DFT results

crystal  space group  functional  density [g/cc]  E_hull (compound itself excluded from the hull) [meV/atom]  atomization energy per atom [eV/atom]  experimental value
Ba2CaO6Te  Fm-3m, No. 225  DFT (r2SCAN)  6.01  -93  5.18  density = 6.04 g/cm³ (perovskite-type, X-ray density)
AgCd2AlTe4  I-42m  DFT (r2SCAN)  5.49  1  2.71  -